r2SCAN + one-dimensional multiphonon theory with HSE06 coupling predicts that V<sub>Hf</sub> in monoclinic HfO<sub>2</sub> (total spin moment of 1 μB in the -3 charge state and 0 μB in the -4 charge state) (remark: one charge is never the lowest (negative U); the host also self-traps holes; from an extrapolated curve; other routes probably dominate; such values missed their lab check badly, and real capture can be far faster) has a direct multiphonon capture cross-section at 300 K (hole capture at charge -4) of 1.2e-14 cm².

HSE06 + one-dimensional multiphonon theory gives Ni<sub>Ga</sub> in wurtzite GaN (total spin moment of 3 μB in the 0 charge state and 2 μB in the -1 charge state) (remark: other routes probably dominate; such values missed their lab check badly, and real capture can be far faster) a direct multiphonon capture cross-section at 300 K (hole capture at charge -1) of 4e-18 cm², a direct multiphonon capture cross-section at 150 K (hole capture at charge -1) of 3.1e-18 cm², a direct multiphonon capture cross-section at 450 K (hole capture at charge -1) of 9.9e-18 cm², a direct multiphonon capture coefficient at 300 K (hole capture at charge -1) of 4.1e-11 cm³/s and an activation energy of the capture cross-section near 300 K (hole capture at charge -1) of 0.04 eV.